## HgMn6S7 (I-4m2)
MACE-MPA-0 (machine-learned potential) results
volume: 23.1 Å³/atom

## Zn3Ga2Se6 (R3), +2% (10-10) biaxial strain, out-of-plane dimension fixed
DFT-HSE06 results
computed smallest direct gap: 2.143 eV